DFT results

Compound & Space group & System & Theory & Remark & Result \\
\hline
ScFe$_{5}$ & #191 & - & TASK & - & DOS within ~0.4 eV of E$_{F}$ 0.695 states/eV per atom; spin polarization near the Fermi level -59.69 %; largest atomic spin magnetic moment 2.517 μ_B \\
Cu$_{3}$Pd$_{5}$Sn$_{3}$ & #8 & - & DFT-r2SCAN & doubtful: the cell and its end members may not have kept one structure & formation energy referenced to the C2/m phases of Pd$_{8}$Sn$_{3}$ and Cu$_{8}$Sn$_{3}$ -45.76 meV/atom \\
Ti$_{3}$Te (111) & #221 & film 7.1 angstroms in thickness & r2SCAN+SOC & - & surface formation energy 1.35 J m-2 \\
Na$_{2}$ThAs$_{2}$ & #164 & neutral V$_{As}$ center, cell size N$_{atoms}$ = 45 & DFT-r2SCAN & doubtful & total spin magnetic moment of the cell 0.499 μ_B; largest atomic spin magnetic moment 0.032 μ_B \\